Calculated properties

La₈Fe₄Ti₄SiAs₃N₁₂ [Pm] was studied in r²SCAN, where its mass density equals 6.32 g/cm3, its E_coh per atom equals 5.81 eV/atom and its electronic density of states at the Fermi level N(E_F) equals 0.054 per eV per atom.

a Sc₃SiB₄(11-26) slab [P-6m2] was studied in r²SCAN, where its work function Φ equals 3.19 eV.

Within r²SCAN+U, Sr₆ZrTi₃Tc₂O₁₈ [C2/m] is found to have a ΔE_f of -3.17 eV/atom.

Within PBEsol+DMFT at 600 K with a fixed double counting, ZrMnFe [P-4m2] is found to have a magnetic-ion share of the DMFT DOS at the gap edge where that share is smaller (0 if gapless or if a wide band sets the gap) of 0.00 %.

Within r²SCAN, Pr2RhPt3 [P63/mmc] (remark: 4f levels left out) is found to have a theoretical energy band gap of 0.00 eV.

Within r²SCAN+U, AlV₂O₄ [I4₁md] is found to have a shear modulus G of 95 GPa and an elastic modulus (E) of 247 GPa.

P₂SeS₄ [C2] was studied in r²SCAN, where its volume per atom equals 26.0 Å3/atom.

Within r²SCAN, Zn₃O [Pmc2₁] is found to have a ΔE_f of -0.76 eV/atom.